| Compound | Space group | System | Functional | Remark | Surface energy σ [J/m^2] |
|---|---|---|---|---|---|
| RaO | Fm-3m | (110) surface, 4.0 Å film | HSE06 | - | 0.40 |
| Se3Sn2(0001) surface | R-3c | 6.5 Å slab | PET-MAD-S 1.6 (machine-learned potential) | - | 0.09 |
| Cu4Pt7(010) surface | P-1 | 4.6 Å slab | PET-OMAD-S (machine-learned potential) | - | 2.04 |
| W6Ag | R-3 | (10-10) surface, 10.3 Å film | HSE06 | doubtful: it includes the strain energy of another functional's geometry | 2.96 |
| F4MgMn(001) surface | C2/c | 7.3 Å slab | r2SCAN | - | 0.66 |
| thortveitite-type Sc2Ge2O7 | C2/m | (110) surface, 10.3 Å film | SevenNet-l3i5 (machine-learned potential) | - | 0.78 |
| MgSc2B6 | P6/mmm | (10-10) surface, 18.6 Å film | WC | doubtful: it includes the strain energy of another functional's geometry | 3.28 |
| Sc5CoNi4 | P4/mmm | (110) surface, 6.6 Å film | HISS | doubtful: it includes the strain energy of another functional's geometry | 1.63 |
| V4Ru4Ir5 | I4/m | (100) surface, 9.7 Å film | CHGNet 0.3.0 (machine-learned potential) | - | 1.87 |
| Pt2NiCu3 | I41/amd | (001) surface, 11.0 Å film | r²SCAN+rVV10 | - | 2.26 |
| Co2Fe3Pt(10-10) surface | P-3m1 | 7.0 Å slab | EAM (force field) | - | 2.27 |
| IrRu3(11-20) surface | P-6m2 | 4.0 Å slab | HSE06 | doubtful: it includes the strain energy of another functional's geometry | 3.46 |
| Cd3Mg2SeTe4(11-20) surface | R3m | 6.8 Å slab | PBEsol | - | 0.33 |
| Co2P2Zr(100) surface | I4/mmm | 3.7 Å slab | PBEsol | - | 2.08 |
| MoNbW(110) surface | C2/m | 7.8 Å slab | PBEsol | - | 3.43 |
| Al2Au6Cu(001) surface | Fmmm | 12.4 Å slab | BEEF-vdW | doubtful: it includes the strain energy of another functional's geometry | 0.89 |
| AsSZr(100) surface | Immm | 5.4 Å slab | r2SCAN | - | 1.16 |
| ScZn2 | P63/mmc | (10-10) surface, 9.0 Å film | HSE06 | doubtful: it includes the strain energy of another functional's geometry | 1.28 |
| Ta3Au2 | I4/mmm | (001) surface, 7.6 Å film | r²SCAN+SOC | - | 1.92 |
| Zr2IrZn | P21/m | (100) surface, 10.1 Å film | r2SCAN | - | 1.62 |
| Ga4NPAs2 | I-42m | (100) surface, 13.3 Å film | PET-OMat-S (machine-learned potential) | - | 0.99 |
| CSb2Sc2Y2(100) surface | I4/mmm | 4.4 Å slab | HSE06 | doubtful: it includes the strain energy of another functional's geometry | 1.13 |
| As2La(010) surface | P21/c | 6.8 Å slab | PET-MAD-S 1.6+D3(BJ) (machine-learned potential) | - | 0.84 |
| GeNiV(110) surface | P21/m | 11.3 Å slab | LDA | doubtful: it includes the strain energy of another functional's geometry | 2.50 |